Computed values

polar orthorhombic (Pca21) Hf0.25Zr0.75O2 with La on 12.5% of the cation sites and compensating vacancies on 3.12% of the O sites, stress-free, one quasi-random Zr21Hf7La4O62 cell | r2SCAN meta-GGA (remark: the polar phase is strongly distorted) | mean static permittivity (at fixed strain): 29.4 | static permittivity along the long axis a (at fixed strain): 24.0 | static permittivity along b (at fixed strain): 31.0 | static permittivity along the polar axis c (at fixed strain): 33.3
monoclinic (P21/c) ZrO<sub>2</sub> where La and Sc occupy 3.12% and 3.12% of the cation sites and compensating vacancies occupy 1.56% of the O sites, stress-free, one quasi-random Zr30LaScO63 cell | DFT (PBEsol) | mean static permittivity (at fixed strain): 21.0 | lowest principal static permittivity (at fixed strain): 17.6 | middle principal static permittivity (at fixed strain): 22.0 | highest principal static permittivity (at fixed strain): 23.4